First-principles data

DFT-r2SCAN run on Zn₁₆PdDy₂ in #160 finished: formation energy = -0.33 eV per atom
DFT-r2SCAN run on C₁₂TeF₁₀ in #4 finished: formation energy = -0.73 eV per atom
DFT-r2SCAN run on Fe2Ga5 in P4/mbm finished: formation energy = -0.04 eV per atom
DFT-r2SCAN run on ordered In₀.₂₅Ga₀.₇₅Se in #6 finished: formation energy = -0.67 eV per atom
DFT-r2SCAN run on Pt₈Ge in #139 finished: formation energy = -0.09 eV per atom
DFT-r2SCAN run on LaIrIn2 in Cmcm finished: formation energy = -0.70 eV per atom
DFT-r2SCAN run on Cu₂CaSi₂ in #139 finished: formation energy = -0.43 eV per atom
DFT-r2SCAN run on Hf₃Sc₂N₄ in #12 finished: formation energy = -1.84 eV per atom
r2SCAN+rVV10 run on MgAs₂O₆ in #162 finished: formation energy = -1.84 eV per atom
r2SCAN+rVV10 run on BiGa₈As₇ in #216 finished: formation energy = -0.35 eV per atom
DFT-r2SCAN run on TaCr₂O₆ in #136 finished: formation energy = -2.61 eV per atom
DFT-r2SCAN run on Dy4Se7 in P-4m2 finished: formation energy = -1.95 eV per atom
r2SCAN+rVV10 run on ScPtZn in Cmcm finished: formation energy = -1.00 eV per atom
DFT-r2SCAN run on Sc2Zr3N4 in R-3m, no spin finished: formation energy = -1.82 eV per atom
DFT-r2SCAN run on Gd₂O₆Se in #121 finished: formation energy = -2.44 eV per atom
r2SCAN+rVV10 run on CuZr₂Ge₄ in #63 finished: formation energy = -0.59 eV per atom